Simulation summary

Q: What does r2SCAN+rVV10 give for BF3 adsorbate on clean α-quartz SiO2(0001), siloxane-terminated (intact molecule, surface coverage 0.70 nm^-2)?
A: The nearest nonbonded approach of adsorbate B to surface O is 2.49 Å and the largest B-F bond length change upon adsorption is 0.005 Å.